Calculated properties

## CH2CCH2(ads) → CH2CCH(ads) + H(ads) on the Ru(10-11) surface
r2SCAN+rVV10//rev-vdW-DF2 results
remark: the same calculation in rev-vdW-DF2 missed its lab check
activation energy from the adsorbed reactant: 0.22 eV
ETS relative to the gas-phase reactant: -3.05 eV

## surface reaction CH3CH2CH3(a) → CH3CH2CH2(a) + H(a) on the Si termination of hexagonal MoSi2(10-11)
rev-vdW-DF2 results
remark: this method missed its lab check
activation energy from the adsorbed reactant: 1.44 eV
ETS relative to the gas-phase reactant: 1.11 eV

## reaction Al(C2H5)* → Al* + C2H5* on Al-terminated RuAl(100)
r2SCAN+rVV10//rev-vdW-DF2 results
remark: the same calculation in rev-vdW-DF2 missed its lab check
activation energy from the adsorbed reactant: 0.36 eV

## the reaction SiF2(CH3)2* → SiF2CH3* + CH3* on Mo(110)
RPBE//rev-vdW-DF2 results
remark: DFT didn't follow the whole path; the reactant is unbound in this method, so this means little
activation energy from the adsorbed reactant: 1.11 eV

## the reaction CH3N(C)CHCH(O)N(CH)CH3* → CH3N(C)CH(O)CHN(C)CH3* + H* on Co(0001)
r2SCAN+rVV10//rev-vdW-DF2 results
remark: the same calculation in rev-vdW-DF2 missed its lab check; its magnetic state may differ from rev-vdW-DF2's
activation energy from the adsorbed reactant: 0.36 eV

## Al(C2H5)2Cl* ⟶ Al(C2H5)2* + Cl* at the Al-terminated (110) facet of γ-phase TiAl
r2SCAN+rVV10//rev-vdW-DF2 results
remark: the same calculation in rev-vdW-DF2 missed its lab check; the slab's lower magnetic state isn't used; a reactant or product has no intact minimum
activation energy from the adsorbed reactant: 0.26 eV
ETS relative to the gas-phase reactant: -1.41 eV

## reaction cyclo[C(CH3)CHC(CH3)OSiO]* → SiOC(CH3)(CHC(CH3)(O))* on Rh(111)
optB88-vdW//rev-vdW-DF2 results
remark: the same calculation in rev-vdW-DF2 missed its lab check
activation energy from the adsorbed reactant: 0.49 eV

## CO2(ads) → CO(ads) + O(ads) on the Ir(111) surface
RPBE//rev-vdW-DF2 results
remark: the reactant is unbound in this method, so this means little
activation energy from the adsorbed reactant: 0.99 eV